Computed values

NbWS2Se2 (P-3m1); HSE03; computed E_gap 0.00 eV
C28H18P6 (P-1); GLLB-SC; computed E_gap 2.07 eV
In2Al3N3P2 (R3m), at the lattice parameters of Ga2Al3N3P2; r2SCAN; computed E_gap 0.00 eV
MoWN4 (P-6m2); PBE0; computed E_gap 1.96 eV
C5H12O4 (I-4), at 2 GPa; DSH; computed E_gap 9.39 eV
Ga2Al6N4Sb3As (Cm), uniaxially strained by +3% along [010]; optB88-vdW; computed E_gap 0.00 eV
Ti5In4Ga (P4/mmm); HSE06; computed E_gap 0.00 eV
Hg5Se4Te (Immm), at the lattice parameters of Sn5Se4Te; HSE06; computed E_gap 0.00 eV
Y3Co3Ge (Cmcm); PBEsol; computed E_gap 0.00 eV
Ca2Pd4As3Sb (P-4m2); r2SCAN+SOC; computed E_gap 0.00 eV
Zr3NbFe2 (P4/mmm); HSE06; computed E_gap 0.00 eV
MgZnSiAl2 (I4mm); r2SCAN; computed E_gap 0.00 eV
α-La2WO6, under biaxial strain of -0.75% in the (001) plane; HSE06; computed E_gap 4.37 eV
MoSn2 (Fddd); HSEsol; computed E_gap 0.00 eV
Na2ZnGeTe4 (I-4); PBEsol (remark: doubtful: it relaxed to a cell whose proportions differ from the given one's by over 8%); computed E_gap 0.95 eV
PtNO2F6 (Cmmm), uniaxially strained by -0.8% along [010]; rev-vdW-DF2; computed E_gap 0.00 eV
Ag6SnSO8 (I4_1/amd), +2% (110) biaxial strain, out-of-plane dimension fixed; r2SCAN; computed E_gap 0.00 eV
Na2Ta2Se3S (P3m1), +2% biaxial strain in the (0001) plane; B1WC; computed E_gap 1.13 eV
C26H16Se2 (P2/c); r2SCAN+D3(BJ); computed E_gap 2.48 eV
Y2MnS4 (Fd-3m), uniaxially strained by +3% along [001]; HSE06; computed E_gap 1.94 eV
Au2C2N2TeSe (P3m1); SCAN0; computed E_gap 0.79 eV
Hf2PtGe (P2_1/m), under biaxial strain of +1.5% in the (001) plane; HSE06; computed E_gap 0.00 eV
CuIrSnSe4 (Imma); TPSSh; computed E_gap 0.85 eV
In3GaN4 (R-3m); SCAN0; computed E_gap 2.34 eV
KCO2H (Cmcm), under biaxial strain of -2% in the (100) plane; AM05; computed E_gap 4.42 eV
ZrP2O6H2 (P-3m1); LDA; computed E_gap 4.30 eV
CoTeI (P21/m); B3LYP; computed E_gap 1.44 eV
Ti5CuNi2 (P4_2/mmc); HSE06; computed E_gap 0.00 eV
Ge2SeTe, two-dimensional crystal, uniaxial ε = +1.5% along the shortest lattice translation; LDA; computed E_gap 0.53 eV
AlNi7 (P2/m); PBEsol; computed E_gap 0.00 eV
SnSi5C3Ge3 (P3m1); LDA; computed E_gap 0.00 eV
NiAs-type BeTe (P6_3/mmc), under 10 GPa; HSE06; computed E_gap 0.00 eV; vs measured: BeTe (zinc blende, F-43m) at ambient pressure: band gap = 2.8 eV (300 K, indirect, optical reflection)